Computed values

* BaIn$_{2}$ThTe$_{4}$ (barium indium thorium telluride) (P2/m): r²SCAN + SOC r2SCAN+SOC band gap 0.31 eV
* BeS (beryllium sulfide) (P$\bar{3}$m1): r²SCAN + SOC r2SCAN+SOC band gap 4.03 eV [measured: BeS (F-43m): band gap = 5.5 eV]
* Ag3(AsF6)Br2 (C2/m): r²SCAN + SOC r2SCAN+SOC band gap 2.00 eV
* CeNa$_{2}$S$_{6}$Sb$_{2}$ (C2/m): r²SCAN + SOC r2SCAN+SOC band gap 0.55 eV
* KTP-type TlTiO₅P: r²SCAN + SOC r2SCAN+SOC band gap 3.00 eV
* ScGaBr$_{4}$ (scandium gallium bromide) (C2/m): r²SCAN + SOC r2SCAN+SOC band gap 1.29 eV
* MoMn$_{2}$P$_{12}$ (molybdenum manganese phosphide) (C2/c): r²SCAN + SOC r2SCAN+SOC band gap 0.24 eV
* LiCeAgSe$_{3}$ (lithium cerium silver selenide) (P2$_{1}$/m): r²SCAN + SOC r2SCAN+SOC band gap 0.16 eV